| formula | system | method | mean anion travel with respect to the cation sublattice [Å] | effective charge per anion over the polarisation reversal path [e] |
|---|---|---|---|---|
| polar orthorhombic (Pca21) Hf0.25Zr0.75O2 with Ca on 6.25% of the cation sites and compensating vacancies on 3.12% of the O sites | stress-free, one quasi-random Zr23Hf7Ca2O62 cell, uniform polarization reversal with oxygen crossing the cation planes, through Pbcm | r2SCAN+rVV10 | 0.706 | -1.98 |
| Ti-doped polar orthorhombic HfO2 (Pca2₁) with Ti on 12.5% of cation sites | ε = -2% (biaxial), (111) film, Hf28Ti4O64 SQS supercell, uniform P reversal, oxygen moving across the cation planes via a Pbcm structure | r2SCAN+rVV10 | 0.650 | -2.03 |